DFT results

cubic HoIn3 (Pm-3m), (111)-oriented surface, 5.3 Å thick film by PBEsol+SOC -> net moment 0.8 μB/atom
triclinic OsHBr4Cl2 (P-1) by rev-vdW-DF2 -> net moment 0.4 μB/atom
hexagonal V2FePt6 (P-62m), (10-10)-oriented surface, 6.4 Å thick film by GGA-PBEsol (remark: not the ground state; doubtful: the cells may be in different spin or electronic states, so their differences needn't come from the stated change) -> net moment 0.5 μB/atom
monoclinic CoCu2 (P2/m), (001)-oriented surface, 18.5 Å thick film by optB88-vdW -> net moment 0.5 μB/atom
orthorhombic Ti4Cu5Ag (Cmmm) by r2SCAN+D3(BJ)-ATM -> net moment 0.3 μB/atom
monoclinic Fe2Ir (C2/m), (100)-oriented surface, 12.5 Å thick film by GGA-PBEsol -> net moment 1.6 μB/atom
orthorhombic Mn2FePtNi4 (Cmmm) by HSE -> net moment 1.8 μB/atom
orthorhombic V2MoGe6 (C222), (001)-oriented surface, 6.6 Å thick film by LDA+SOC -> net moment 0.3 μB/atom
tetragonal Fe4PtPd2Ni3 (P4mm), (110)-oriented surface, 3.7 Å thick film by HSE -> net moment 1.7 μB/atom
GdVO3 (Pnma), (100) surface, 8.4 Å film by rVV10+U+SOC (remark: not the ground state) -> net moment 1.7 μB/atom
rhombohedral Mn2Fe5Co (R3m), (11-20)-oriented surface, 3.6 Å thick film by GGA-PBEsol (remark: doubtful) -> net moment 1.9 μB/atom
rhombohedral MnPdTe2 (R3m), freestanding sheet, 1 monolayer by rVV10 -> net moment 0.9 μB/atom
CrPt5, film with its surfaces parallel to the (010) planes, thickness: approx. 12 Å by r²SCAN -> net moment 0.5 μB/atom
MnPdCo3Ni3 (Pm) by r²SCAN -> net moment 1.5 μB/atom
Y3MnAl3Si2 (P-62m), (10-10) surface, 11.8 Å film by HSE (remark: not the ground state) -> net moment 0.4 μB/atom
FeCo4Ni8 (C2/m), (110) surface, 9.5 Å film by GGA-PBEsol -> net moment 1.1 μB/atom
orthorhombic Sc3CoCu2 (Cmmm) by LDA -> net moment 0.0 μB/atom
cubic Mn3CrPt12 (Im-3m) by GGA-PBEsol -> net moment 0.9 μB/atom
MoCoNi (P3m1) by rev-vdW-DF2+SOC -> net moment 0.3 μB/atom
orthorhombic Mg2FeGa3 (Cmcm), (110)-oriented surface, 9.0 Å thick film by optPBE-vdW -> net moment 0.3 μB/atom
trirutile-type NiTa2O6, (001)-oriented surface, 18.0 Å thick film by EV93 -> net moment 0.2 μB/atom
RaRhF6 (R-3m), (11-20) surface, 7.6 Å film by GGA-PBEsol -> net moment 0.1 μB/atom
MnAu8Cu2, film with its surfaces parallel to the (110) planes, ~8 Å thick, indexed on the ordered crystal's axes, outermost Au replaced by Pd by GGA-PBEsol -> net moment 0.4 μB/atom
tetragonal WFePt2 (P4/mmm), (110)-oriented surface, 7.7 Å thick film by MS-PBEl -> net moment 0.8 μB/atom
orthorhombic Ru5Ir6Co (Immm) by r²SCAN -> net moment 0.2 μB/atom
monoclinic NiC2N2Se2 (C2/m) by PBEsol+SOC -> net moment 0.3 μB/atom
hexagonal GdAgSi (P-62m) by HSEsol -> net moment 2.3 μB/atom
tetragonal FeCo3Ga2 (P4/mmm), (101)-oriented surface, 5.4 Å thick film by r²SCAN (remark: doubtful) -> net moment 1.2 μB/atom
orthorhombic YFeO3, (100)-oriented surface, 8.3 Å thick film by r²SCAN -> net moment 0.9 μB/atom
TaTiSi2, film with its surfaces parallel to the (11-20) planes, ~7 Å thick ({110} of the parent cubic lattice), outermost Si replaced by Ge by vdW-DF-cx -> net moment 0.1 μB/atom
orthorhombic Ni4Al (Imma), (001)-oriented surface, 5.9 Å thick film by HSE (remark: doubtful: the cells may be in different spin or electronic states, so their differences needn't come from the stated change) -> net moment 0.6 μB/atom
orthorhombic RuCoNi (Pmm2), (010)-oriented surface, 8.9 Å thick film by vdW-DF-cx -> net moment 0.6 μB/atom